Calculated properties

DD-PBE0 on HSE06 geometries gives a pair made of a substitutional fluorine impurity at the oxygen site and a substitutional strontium impurity at the zirconium site in monoclinic ZrO2 (charge 0, spin 1/2, on the O site with 3 Zr at a mean 2.09 Å, about C1 symmetry, nucleus: Zr with 7 O at 1.99 to 2.37 Å, 2.12 Å from the atom with the most spin) (remark: this charge is never the stable one) a quadrupole coupling eQVzz/h of ⁹¹Zr of -44.7 MHz and a net spin on the atom (in its Voronoi cell) of -0.013 electrons.

r2SCAN on HSE06 geometries gives a pair made of a substitutional gallium impurity at the hafnium site and a substitutional titanium impurity at the hafnium site in ZrHfO4 in Pc (polar orthorhombic phase, Hf and Zr in alternate (001) planes, charge 0, spin 1/2, about C1 symmetry, nucleus: Zr with 7 O at 2.03 to 2.29 Å, 3.53 Å from the atom with the most spin) (remark: not checked against measurements; a lower, rearranged state exists) a quadrupole coupling eQVzz/h of ⁹¹Zr of -27.9 MHz.